formula & case & theory & remark & transition-state destabilisation relative to the clean surface, both energies referenced to the gas (positive = less stable) [eV] \\
\hline
dissociation of adsorbed CH$_3$OH to adsorbed CH$_3$ and OH on the Mo(110) surface with N(CH$_3$)$_2$ preadsorbed at a coverage of 4.5 nm⁻² & simulation cell of 1.12 nm² in the surface plane & RPBE//rev-vdW-DF2 & the layer rearranges into a higher form than its reference, and a lower one may exist; only an estimate, as no saddle converged; it binds differently on the clean surface & 0.64 \\
CH$_3$CH(CH$_3$)OH* → CH$_3$CH(CH$_2$)OH* + H* on Ru(0001) with 3.1 Me-amd per nm² & 1.59 nm² cell, Me-amd: N,N'-dimethylacetamidinate & optB88-vdW//rev-vdW-DF2 & the same calculation in rev-vdW-DF2 missed its lab check on clean surfaces' barriers; the barrier may be too high, as the path starts above the reactants' lowest state; it binds differently on the clean surface; the clean surface's cell may differ in width & 1.07 \\
N$_2$H$_4$* dissociation to 2 NH$_2$* on Ir(211) with 1.6 ethylcyclopentadienyl (EtCp) per nm² & simulation cell of 1.82 nm² in the surface plane & rev-vdW-DF2 & this method missed its lab check on clean surfaces' barriers; the clean surface's cell may differ in width & 0.43 \\